Calculated properties

We ran DFT-r2SCAN on the (013) surface of ScTiGe4 [Amm2] and found that its γ_surf is 1.1 J/m2.